First-principles data

Ho3O3(AsO4) (C2/m) (temperature: 300) was studied in Boltzmann equation in r2SCAN, where its average frequency-normalised phonon broadening at 300 K at the r2SCAN level equals 1.9 % and its off-diagonal share of the lattice thermal conductivity at 300 K from r2SCAN Boltzmann transport equals 15.50 %.
Cs4Hg3ZnIn4Te12 (C2/c) (temperature: 300) was studied in Boltzmann equation in r2SCAN, where its average frequency-normalised phonon broadening at 300 K at the r2SCAN level equals 9.1 %.
Within Boltzmann equation in r2SCAN, Zn7Ga24O4N26 (Imm2) (temperature: 300) is found to have an average frequency-normalised phonon broadening at 300 K at the r2SCAN level of 0.4 % and an off-diagonal share of the lattice thermal conductivity at 300 K from r2SCAN Boltzmann transport of 1.91 %.
Within Boltzmann equation in r2SCAN, CsCdGaF6 (Pnma) (temperature: 300) is found to have an average frequency-normalised phonon broadening at 300 K at the r2SCAN level of 8.7 %.
indium(III) nitride (Pbam) (temperature: 300) was studied in Boltzmann equation in r2SCAN, where its average frequency-normalised phonon broadening at 300 K at the r2SCAN level equals 0.3 % and its off-diagonal share of the lattice thermal conductivity at 300 K from r2SCAN Boltzmann transport equals 0.31 %.
Sr2MgNiMn4O12 (C2/m) (temperature: 300) was studied in Boltzmann equation in r2SCAN, where its average frequency-normalised phonon broadening at 300 K at the r2SCAN level equals 0.9 % and its off-diagonal share of the lattice thermal conductivity at 300 K from r2SCAN Boltzmann transport equals 3.09 %.
Within Boltzmann equation in r2SCAN, Rb4Al2O5 (P21/c) (temperature: 300) is found to have an average frequency-normalised phonon broadening at 300 K at the r2SCAN level of 14.1 %.
CsMoBr4 (P2/m) was studied in Boltzmann equation in r2SCAN, where its average frequency-normalised phonon broadening at 300 K at the r2SCAN level equals 9.9 %.